Formula & Space group & Theory & Compression modulus [GPa] \\
\hline
RhCaO$_6$Br & P312, trigonal & MACE-MPA-0+D3(BJ) (machine-learned potential) & 75 \\